Calculated properties

r²SCAN gives the (11-20) face of SnFeLa2O6 (R-3) (5.8 Å thick layer) (remark: not the ground state) a max. atomic spin moment ms of 3.740 μB.
HSE12s gives USSe (Pnma) a max. atomic spin moment ms of 1.872 μB.